Calculated properties

tetragonal Cd1 Mg2 N2 (I4/mmm); r2SCAN; bulk elastic modulus: 112 GPa
tetragonal Mn3 Pd1 (P-4m2); r2SCAN; crystallographic density Dx: 7.61 g/cm3; energy above the lowest-energy combination of other phases: 4 meV/atom; cohesive energy: 3.71 eV atom⁻¹; DOS(EF): 0.58 per eV per atom